Simulation summary

Task: estimate the MACE-MPA-0 (machine-learned potential) result for CaLa5Au6 (space group Immm).
Answer: bulk modulus B_0 59 GPa

Q: What does PBEsol give for a (110) slab of B2 ZnEr (9.9 Å thick)?
A: The computed energy gap is 0.00 eV.

Q: What does PBEsol give for ScAsSe (space group Pnma)?
A: The VRH shear modulus G is 59.26 GPa, the modulus of elasticity (Hill average) is 145.9 GPa, the Poisson's ratio (Voigt–Reuss–Hill average) is 0.231, the longitudinal sound velocity v_l (polycrystalline) is 5.414 km/s, the polycrystalline transverse sound velocity is 3.202 km/s and the Debye temperature derived from elastic moduli is 395.5 K.

Task: estimate the MACE-MPA-0 (machine-learned potential) result for the (11-20) surface of CsIBr2 (space group R-3m) (9.6 Å film).
Answer: surface energy per unit area 0.08 J m-2